Calculated properties

r2SCAN gives La2WO6 (space group Pmn21) an effective hole mass along the crystallographic c axis of 5.3 m₀ and an effective hole mass parallel to a of 8.3 m₀.
r2SCAN+rVV10 predicts that C₄H₈ErNO₈ (space group P2₁) has a hole eff. mass (b direction) of 4.8 m₀ and an effective hole mass along the crystallographic c axis of 11 m₀.
r2SCAN+U predicts that Ag6 F8 Ni1 (space group R-3) has an effective hole mass parallel to the ab plane of 5.8 m₀ and an effective hole mass along the crystallographic c axis of 6.5 m₀.
r2SCAN gives scheelite-type lithium scandium tetrafluoride an effective hole mass parallel to the ab plane of 17 m₀ and an effective hole mass along the crystallographic c axis of 2.1 m₀.
r2SCAN+rVV10 predicts that TlAgI2 (space group I4/mcm) has an effective hole mass parallel to the ab plane of 1.0 m₀ and an effective hole mass along the crystallographic c axis of 0.62 m₀.
r2SCAN+U gives chromium metaphosphate (CrP₃O₉) (space group C2/c) a hole eff. mass (b direction) of 13 m₀, an out-of-plane hole effective mass (⊥ ab) of 16 m₀ and an effective hole mass parallel to a of 28 m₀.
r2SCAN+rVV10 predicts that Al1 Cl1 I2 (space group Cm) has a hole eff. mass (b direction) of 0.38 m₀, an effective mass of holes at an angle of 21° to [10−1] of 5.8 m₀ and a hole eff. mass (25° from bc-plane normal) of 11 m₀.
r2SCAN gives O8 Rb1 Sb1 V2 (space group Pnma) a hole eff. mass (b direction) of 2.2 m₀, an effective hole mass parallel to a of 19 m₀ and an effective hole mass along the crystallographic c axis of 40 m₀.
r2SCAN+rVV10 predicts that Ca1 Cs1 I4 K1 (space group I4mm) has an effective hole mass parallel to the ab plane of 3.2 m₀ and an effective hole mass along the crystallographic c axis of 1.5 m₀.
r2SCAN+rVV10 gives Cl6 Cs1 Na1 Se1 (space group P312) an effective hole mass parallel to the ab plane of 22 m₀ and an effective hole mass along the crystallographic c axis of 7.7 m₀.
r2SCAN gives Gd1 O8 Sm1 V2 (space group I-4m2) an effective hole mass parallel to the ab plane of 3.8 m₀ and an effective hole mass along the crystallographic c axis of 7.7 m₀.
r2SCAN predicts that Hf1 N2 Te1 Th1 (space group P2₁/m) has a hole eff. mass (b direction) of 0.26 m₀, an effective hole mass m_h parallel to [101] of 1.6 m₀ and an effective mass of holes at an angle of 4° to [10−1] of 5.2 m₀.
r2SCAN predicts that Ca2N2At (space group C2/c) has a hole eff. mass (b direction) of 1.3 m₀, a hole effective mass at 3° from the c axis of 1.8 m₀ and a hole eff. mass (3° from bc-plane normal) of 24 m₀.
r2SCAN+rVV10 gives Ag1 F12 Nb2 (space group P-1) a hole effective mass m_h* at 3° from [100] of 12 m₀.
r2SCAN gives Ca2 O6 Pa1 Rb3 (space group C2/m) a hole eff. mass (b direction) of 3.1 m₀, an effective mass of holes at 11° to the ab-plane normal of 4.7 m₀ and a hole effective mass m_h* at 11° from [100] of 7.0 m₀.
r2SCAN+rVV10 predicts that C₁₉H₁₅NO₂ (space group P-1) has a hole effective mass at 18° from the c axis of 6.1 m₀, an effective mass of holes at an angle of 7° to [1−10] of 9.1 m₀ and an effective mass of holes at an angle of 8° to [11−1] of 29 m₀.
r2SCAN+rVV10 predicts that Au1 Po1 Rb1 (space group Pmma) has an effective hole mass parallel to a of 0.12 m₀, an effective hole mass along the crystallographic c axis of 0.81 m₀ and a hole eff. mass (b direction) of 6.9 m₀.
r2SCAN predicts that F5 Li1 Sn2 (space group Cc) has a hole effective mass m_h* at 4° from [100] of 1.0 m₀, a hole eff. mass (b direction) of 2.4 m₀ and an effective mass of holes at 4° to the ab-plane normal of 13 m₀.
r2SCAN+rVV10 predicts that Ag1 Cs1 Te2 (space group C2/m) has an effective mass of holes at an angle of 5° to [101] of 0.18 m₀, an effective mass of holes at an angle of 15° to [10−1] of 1.1 m₀ and a hole eff. mass (b direction) of 1.8 m₀.
r2SCAN+rVV10 predicts that C₆H₄B₂Cl₆N₂Se (space group C2/c) has a hole effective mass at 4° from the c axis of 3.2 m₀, a hole eff. mass (4° from bc-plane normal) of 19 m₀ and a hole eff. mass (b direction) of 23 m₀.
r2SCAN+rVV10 predicts that K2 P2 Th1 (space group P-3m1) has an effective hole mass parallel to the ab plane of 1.1 m₀ and an effective hole mass along the crystallographic c axis of 8.5 m₀.
r2SCAN+rVV10 predicts that Na3 Np1 Sb2 Se6 (space group C2/m) has an effective mass of holes at an angle of 4° to [101] of 4.5 m₀ and a hole eff. mass (b direction) of 29 m₀.
r2SCAN+U+rVV10 gives Br8 Cr1 Rb3 Tl3 (space group C2/m) a hole effective mass m_h* at 4° from [100] of 7.0 m₀, a hole eff. mass (b direction) of 19 m₀ and an effective mass of holes at 4° to the ab-plane normal of 49 m₀.
r2SCAN+U predicts that Cr4V2O9 (space group P-3c1) has an effective hole mass parallel to the ab plane of 30 m₀ and an effective hole mass along the crystallographic c axis of 17 m₀.
r2SCAN gives Ca1 Ga1 S4 Sc1 (space group Imma) an effective hole mass parallel to a of 0.37 m₀, an effective hole mass along the crystallographic c axis of 1.1 m₀ and a hole eff. mass (b direction) of 3.5 m₀.
r2SCAN predicts that Cs1 Cu1 H6 Ni1 (space group P312) has an effective hole mass parallel to the ab plane of 0.57 m₀ and an effective hole mass along the crystallographic c axis of 9.2 m₀.
r2SCAN+rVV10 predicts that Ba2CeThP4 (space group P2/m) has a hole eff. mass (b direction) of 0.68 m₀, a hole eff. mass (17° from bc-plane normal) of 0.80 m₀ and a hole effective mass at 17° from the c axis of 1.2 m₀.
r2SCAN gives Ca1 Np1 O6 V1 (space group C2/c) an effective hole mass parallel to a of 25 m₀.
r2SCAN+rVV10 gives Se4 Te2 W3 (space group P-6m2) an effective hole mass parallel to the ab plane of 0.59 m₀.
r2SCAN gives Ba4 In1 O8 Re1 (space group Cmmm) a hole eff. mass (b direction) of 7.5 m₀, an effective hole mass parallel to a of 12 m₀ and an effective hole mass along the crystallographic c axis of 12 m₀.
r2SCAN+U gives Sr3HfV2O9 (space group C2) an effective hole mass along the crystallographic c axis of 3.1 m₀, a hole eff. mass (b direction) of 3.5 m₀ and a hole effective mass along a* of 5.2 m₀.
r2SCAN+U+rVV10 predicts that MoCl5 (space group P-1) has an effective mass of holes at an angle of 10° to [110] of 2.5 m₀, an effective mass of holes at 7° to the ab-plane normal of 3.3 m₀ and an effective mass of holes at an angle of 4° to [1−10] of 11 m₀.